Calculated properties

TaRu5Al4 (P4/mmm)
functional: MS0
ΔE_f: -0.76 eV/atom

MgZn2O3 (P3m1)
functional: GGA-PBEsol
ΔE_f: -1.89 eV/atom